Computed values

We ran rev-vdW-DF2 on an ordered monolayer of the thiol C7H8S (R-SH → RS* + ½ H2, R = benzyl) on bare Ag(111) (3.97 molecules per nm², 2 per cell) (remark: this kind of calculation missed its lab check; without the metal adatoms that real thiolates bind) and found that its z_max(molecules) − z_max(uncoated surface), excluding H atoms is 7.0 Å.